Simulation summary

| Formula | Space group | Theory | Result |
|---|---|---|---|
| Sr3LuB3O9 | P1 | HSE | theoretical electronic band gap 5.86 eV |
| CdAg2SiO4 | Pmn2_1 | HSE | theoretical electronic band gap 1.85 eV |
| RuSrGe3 | I4mm | r²SCAN | G 24 GPa; Young's modulus 67 GPa |
| MoRbS2 | P2_1/m | HSE | theoretical lowest direct bandgap 1.44 eV; theoretical band gap including spin-orbit coupling 1.40 eV |